[r2SCAN molecular dynamics] clean (100) surface of MgO, recoil ejection of Mg from the surface, Mg bonded to 5 O atoms of the slab and 0.04 Å lower than the highest atom, initial velocity along the outward normal, 1.41 nm² supercell, T = 0 K (remark: not checked against measurements): estimated outward kinetic energy of the ejected Mg atom after a recoil of 12.64 eV = 0.16 eV, estimated outward kinetic energy of the ejected Mg atom after a recoil of 13.34 eV = 0.86 eV, estimated outward kinetic energy of the ejected Mg atom after a recoil of 15.94 eV = 3.48 eV